Computed values

sulvanite-type copper tantalum telluride was studied in HSE06, where its calculated Eg^dir equals 2.25 eV.
Within r²SCAN, BaGaO(BO3) (space group C2/c) is found to have a calculated Eg^dir of 4.62 eV.
LiWSbO6 (space group P312) was studied in HSE06, where its calculated Eg^dir equals 3.93 eV.
HgSeSO7 (space group P21) was studied in HSE06+D3, where its calculated Eg^dir equals 4.13 eV, its mass density equals 4.58 g/cm³ and its energy relative to competing phases equals 81 meV/atom.
yttrium silver selenide (YAgSe2) (space group P2_12_12_1) was studied in HSE06, where its calculated Eg^dir equals 1.99 eV.
Cu4ZrS4 (space group I-42m) was studied in HSE06, where its calculated Eg^dir equals 2.91 eV.
Ba2NH3 (space group P3m1) was studied in r²SCAN, where its calculated Eg^dir equals 2.18 eV.
potassium lithium thallium chloride (K2LiTlCl6) (space group Fm-3m) was studied in HSE06, where its calculated Eg^dir equals 2.96 eV.